- tungsten disilicide (WSi2) (I4/mmm, no. 139), vacancy-mediated migration of titanium, substitutional on the W site, paired with a W vacancy, chemical potentials limited by the elemental phases or spontaneous vacancy formation, competing compounds neglected: optB86b-vdW on r2SCAN geometries (remark: the same calculation in r2SCAN missed its lab check; may not be converged with the cell's size; an upper bound; diffusion in real samples may be far faster) Q with thermal equilibrium vacancies (W-rich limit) 9.33 eV, Q with thermal equilibrium vacancies (Si-rich limit) 8.40 eV
- alpha-alumina (R-3c, no. 167), Li_{i}, defect charge of +1: DFT-r2SCAN Li–O interatomic distance (6 closest O neighbours) 1.94 angstrom, longitudinal force constant ΦL(Li–O) for the 6 O atoms nearest to Li 1.3 eV/Å², Li–Al interatomic distance (2 closest Al neighbours) 2.14 angstrom, longitudinal force constant ΦL(Li–Al) for the 2 Al atoms nearest to Li 6.8 eV/Å²
- Σ17 (410)[001] symmetric tilt grain boundary in rock-salt HfN: PBEsol + Landauer transport (remark: the same calculation in r2SCAN missed its lab check on pure metals' clean boundaries) areal resistance 1.50 fΩ m², mean reflection coefficient for electrons 62.1 %, Landauer conductance divided by cross-sectional area 0.4140 ×10¹⁵ S/m²
- graphene-supported Ir_2 cluster, most stable cluster geometry obtained, surface reaction not included: DFT-PBEsol (remark: the same calculation in r2SCAN+rVV10 missed its lab check) cluster binding energy per atom vs. separated adatoms on the surface (positive = bound) 1.75 eV, energy cost of splitting off one atom as an isolated adatom 3.51 eV, formation energy per atom relative to the bulk metal 4.80 eV, Eb = (E_slab + n E_atom − E_cluster/slab)/n 3.57 eV
- F on O's site in amorphous In-Ga-Zn oxide (In:Ga:Zn = 4:1:1): HISS (remark: a learned potential made the glass; not checked against measurements; the sites that gave a value needn't be typical) width (standard deviation) of the distribution over sites of V_O filling energies (from half a molecule of F2, charge going from 0 to +1, EF = E_CBM) 0.18 eV, width (standard deviation) of the distribution over sites of V_O filling energies (from half a molecule of F2, charge going from +2 to +1, EF = E_CBM) 0.36 eV
- SiF3CH3 adsorbate on TaSi2(10-12), Si-terminated: r2SCAN+rVV10//rev-vdW-DF2 (remark: the same calculation in rev-vdW-DF2 missed its lab check) energy of adsorption (negative = exothermic) -0.34 eV, formation energy with CH4(g), SiH4(g), HF(g) and H2(g) as reference species -4.46 eV
- Rh(acac)(CO)2 adsorbed on Rh(111) precovered with 10.2 H per nm², 1.57 nm² cell, acac: acetylacetonate: rev-vdW-DF2 (remark: this method missed its lab check on clean surfaces) energy of adsorption (negative = exothermic) -2.91 eV, change in adsorption energy relative to the clean surface (positive = weaker binding) 0.36 eV
- amorphous InGaZnO4 cooled from the melt at 3 K/ps, In atom (bonded to 6 O; 3.23 Å from the defect) at an O vacancy holding one H (charge -1; as H on metal; the missing O was bonded to 1 In and 2 Ga; nearest metals Ga at 1.6 Å, In at 1.6 Å, Ga at 2.2 Å, In at 3.1 Å and Ga at 3.6 Å): LAK on r2SCAN geometries (remark: such values missed their lab check, which had only other elements; a learned potential made the glass; metals trap two of the electrons, and in HSE06 such forms are almost never as stable as charge +1) QCC C_Q for In-115 -256 MHz
- gaseous AlMeI⁺, singlet, cation of: iodo(methyl)aluminium: ωB97X-D3(BJ) aluminum–carbon distance 1.904 angstrom, aluminum–iodine distance 2.342 angstrom, carbon–aluminum–iodine angle 180 degrees
- first transition state in the aqueous oxidation of the Ga-As bond of Ga(OH)2(H2O)-AsH2 (a cluster model of GaAs) by H2O2 with H3O⁺, 3 further explicit waters, etchant at 1 mol/L, its parts already together, multistep oxidation; at this point: As-O forms, O-O breaks and H transfer: ωB97M-V/SMD//B3LYP-D4 (remark: probably too high, as this functional overestimates saddles with a long O-O bond) Wiberg bond index (WBI) for the Ga-As bond to the departing group 0.91, q_IAO(central Ga) 1.15 e, IAO charge on the leaving As 0.10 e
- bulk solid NiCl2 (R-3m), etch reaction NiCl2(s) + dmpe(g) → NiCl2(dmpe)(g) (dmpe = 1,2-bis(dimethylphosphino)ethane): HSE06-D3(BJ)//r2SCAN+rVV10 (remark: only r2SCAN+rVV10 has a lab check's verdict; another spin state is close in energy) overall reaction energy per removed atom -0.10 eV
- shorted thin-film capacitor of wurtzite-structured Al0.67Sc0.33N(0001) with Ru-terminated RuAl(001) as top and bottom electrodes, 8 cation layers thick, ordered alloy with zigzag minority-cation chains, CsCl-type RuAl strained to match the film, abrupt interfaces, single domain: PBEsol on r2SCAN+rVV10 geometries (remark: the same calculation in r2SCAN+rVV10 missed its lab check; the electrode is strained by up to 5.5%; includes any change in the interface's bonding) change in the interfacial barrier EC − EF on ferroelectric switching (P away from minus toward the electrode) 0.56 eV
- surface reaction MoCl5(ads) + H(ads) → MoCl4(ads) + HCl(ads) on Mo(321) bearing 10.8 preadsorbed H per nm², 1.11 nm² surface supercell: optB88-vdW//rev-vdW-DF2 (remark: the same calculation in rev-vdW-DF2 missed its lab check on clean surfaces' barriers; the layer rearranges into a higher form than its reference, and a lower one may exist; it may split as it lands; only an estimate, as no saddle converged) Ea relative to separately adsorbed reactants 1.51 eV
- gaseous Rh(OH)3, name: trihydroxorhodium: ωB97M-V without VV10//ωB97X-D3(BJ) (remark: not checked against measurements) electronic contribution to the mean static polarizability 7.78 Å³
- aqueous [VO2Cl(OH)]⁻ ion, tetrahedral configuration, multiplicity 1: ωB97M-V/SMD//B3LYP-D4 with no outer waters q_IAO(V) 1.32 e, intrinsic atomic orbital (IAO) partial charge of the Cl ligand -0.53 e, average oxo ligand charge (IAO) -0.69 e, hydroxide ligand IAO charge -0.42 e, partial charge on the most positive H atom from intrinsic atomic orbital analysis 0.412 e
- zinc-blende silicon carbide, Ag_{Si}, charge state 0, 3 unpaired spins: HSE06 (partly with r2SCAN force constants) + T-matrix (remark: not checked against measurements; leaves out scattering by the defect's spin or reorientation; from a small supercell, whose images affect the defect strongly) resonance frequency for phonon scattering 3.8 THz
- free-standing (100) slab of polar orthorhombic (Pca21) HfO2 with 4 cation layers, in-plane variable-cell relaxation, area A taken as cut, bare surfaces, polar axis ∥ [001]: PBEsol on r2SCAN+rVV10 geometries (remark: not checked against measurements; the film left that phase as it relaxed, and what it became depends on the search) slab energy in excess of the bulk crystal divided by the total area of both surfaces 1.081 J/m2, E_rel (reference: bulk monoclinic P21/c) 486.2 meV per cation, magnitude of the vacuum-level offset between the two faces 0.00 eV
- Y-substituted wurtzite AlN (41.7% cation-site substitution), relaxed lattice parameters and positions (zero stress), one Al28Y20N48 SQS, no configurational averaging: DFT-PBEsol (remark: the same calculation in r2SCAN+rVV10 missed its lab check) k_t² 19.5 %
- elementary step HCOOH* → HCO* + OH* on Ir(111) at an F precoverage of 11.6 nm⁻², 1.03 nm² surface supercell: harmonic transition-state theory on rev-vdW-DF2 (remark: this method missed its lab check on clean surfaces' barriers; any barrier to entering the layer is left out) log10 of the probability of reaction per impinging gas molecule at 300 °C, provided the layer does not block it 0.0
- amorphous In-Ga-O (In:Ga = 2:1) containing one interstitial O2 molecule, relative to gas-phase O2 with the Fermi level at the bottom of the conduction band, in the configuration beside a void that for defect charge 0 is triplet O2, one oxygen atom bonded to indium at 2.62 Å and the other to no metal: DFT-HSE06 (remark: a learned potential made the glass; not checked against measurements, and a related check on crystals missed; without dispersion; one site in one model) E_form, charge state 0 1.45 eV, E_form, charge state -1 0.91 eV, E_form, charge state -2 0.69 eV
- the reaction cyclo[C(C(CH)(CH2))CCHC(CH3)CHCH]* + O* → cyclo[C(C(CH)(CH2))CCHC(CH2)CHCH]* + OH* on Ru(10-15): r2SCAN+rVV10//rev-vdW-DF2 (remark: not checked against measurements) ΔEr (each adsorbed species calculated separately) -0.08 eV
- perovskite-phase SrTiO3 with 1 lanthanum and 1 lithium co-substituted for strontium in every 4 formula units, lowest-energy configuration found, zero stress, space group Cm, pseudocubic axes with a ≤ b ≤ c: DFT (LDA) (remark: not checked against measurements; the cell is polar, so this may be a frozen ferroelectric's response; omits the quantum motion that keeps real SrTiO3 non-polar; includes local shifts around the defects) ionic polarization calculated from formal charges 31.3 μC/cm2
- D022 Al3Ti (I4/mmm), D022 structure: LAK (remark: not checked against measurements) spin-summed Fermi surface area 21.4 Å⁻², average carrier speed at the Fermi level 5.92 ×10⁵ m/s, Fermi-level DOS per atom 0.381 states/(eV atom)
- pristine (110) facet of Ta, ordered monolayer of the carboxylic acid C19H38O2 (R-COOH → RCOO* + ½ H2, R = octadecyl), molecules packed at 5.21 per nm², 2 to a cell: rev-vdW-DF2 (remark: this kind of calculation missed its lab check; a carboxylate has bent over, and binds through its carbon too) molecular layer thickness, taken as the vertical distance from the uncoated surface's top atom to the layer's top atom, H not counted 22.4 angstrom
- Si3Ge (P-4m2) doped with indium to 7.5×10²⁰ cm⁻³ (2.08% of the silicon sites), ordered alloy, periodic array of neutral dopants, site beside 2 Si and 2 Ge, at the undoped r2SCAN lattice, site symmetry mm2, no spin-orbit coupling: HSE06 on r2SCAN geometries (remark: not checked against measurements; another form is close in energy, and other methods may prefer it) EV − EF (undoped host with the same number of holes in jellium) 0.295 eV
- hydrolytic cleavage of the silicon–oxygen bond of the SiO2 model compound Si(OH)3-OSiH3 by H3O⁺ in aqueous acid, 1 further explicit water, etchant at 1 mol/L, associative path: ωB97M-V/SMD//B3LYP-D4 (remark: this method missed its lab check; the change with temperature is unreliable; with so few waters the separated reactants lie too high, so the etchant seems too reactive) maximum Gibbs energy rise from the reactants or any minimum to a later transition state at 80 °C 84.1 kJ/mol, per-bond log10 TST rate (rate in s⁻¹) for 1 M etchant at T = 80 °C 0.4, maximum Gibbs energy rise from the reactants or any minimum to a later transition state at 160 °C 96.6 kJ/mol, per-bond log10 TST rate (rate in s⁻¹) for 1 M etchant at T = 160 °C 1.3
- wurtzite AlN alloyed with Ti at 4.17% of the metal sites and C at 4.17% of the non-metal sites, relaxed lattice parameters and positions (zero stress), one Al46Ti2C2N46 SQS, no configurational averaging: DFT-PBEsol open-circuit longitudinal sound velocity along the c axis 10.49 km s⁻¹
- amorphous SiO2 with 4.1 Si-CH3 per nm², etch step (*O)2Si(CH3)2 + HF(g) + H2O(g) → (*O)SiF(CH3)2 + *OH + H2O(g) (HF breaking the Si-O back bond, with H2O as the proton's relay), at the Si that starts bonded to O at 1.64, O at 1.65, C at 1.84 and C at 1.85 Å, whose 1.65 Å bond breaks, 1.45 nm² cell: HSE06-D3(BJ)//r2SCAN+rVV10 with a ωB97M-V cluster correction (remark: r2SCAN+rVV10 missed its lab check on barriers; a lower adsorbed state, with the proton already passed, may exist; may include the release of crowding strain; one patch of a glass that a learned potential made; one site of one small amorphous model) E(TS) − E(adsorbed reactants) 1.41 eV
- CH4 adsorbed on the fluorinated wurtzite ZnO(10-10) surface with a surface F density of 11.9 nm⁻², adsorbed as the whole molecule, 0.75 per square nanometre: r2SCAN+rVV10 (remark: the surface is metastable, as it has a lower form) d_min(H_ads···Zn_surf), nonbonded 2.92 angstrom, largest change in C-H bond length on adsorption 0.003 angstrom
- decomposition of adsorbed SiH4 to adsorbed SiH3 and adsorbed H on silicon-terminated C54 TiSi2(111) with 10.3 preadsorbed chlorine atoms per square nanometer, 1.36 nm² surface supercell: rev-vdW-DF2 (remark: this method missed its lab check on clean surfaces' barriers; the surface itself rearranges; the layer rearranges into a lower form than its reference; an adsorbed state may be short-lived; the layer has a lower arrangement that the search missed; counts from the reactant's rearranged layer; the top may be too high, as its layer is in a higher form than the reactant's; may include a further rebuilding of the surface) Ea,rev (from separately adsorbed products) 0.79 eV
- the gas-phase ion-pair formation e⁻ + RhFCl2 → RhCl2⁺ + F⁻ + e⁻: r2SCAN-D4//ωB97X-D3(BJ) (remark: not checked against measurements; a ground state's spin is unsure) thermodynamic threshold (T = 0 K) 9.73 eV
- amorphous In-Ga-Zn-O (In:Ga:Zn = 5:1:6), O atom (bonded to 2 In and 1 Zn; 2.67 Å from the defect) at an O vacancy holding one H (charge +1; as H on metal; the missing O was bonded to 2 In and 2 Zn; nearest metals Zn at 2.0 Å, In at 2.2 Å, Zn at 2.2 Å, In at 2.3 Å and Ga at 3.7 Å): DFT-r2SCAN (remark: not checked against measurements; a learned potential made the glass; without the cell's charged background, about 0.2 eV higher per unit of positive charge; with the core hole its sign may differ) initial-state O 1s core-level shift (CLS) from the mean O binding energy in the defect-free film -0.15 eV, initial-state O 1s core-level shift (CLS) from the same atom's binding energy in the pristine structure 0.22 eV